Simulation summary

r²SCAN gives KLi2Bi3S6 (space group No. 12) a heat of formation of -0.85 eV atom⁻¹.
r²SCAN predicts that ScMgCd2 (space group No. 225) has a heat of formation of -0.28 eV atom⁻¹.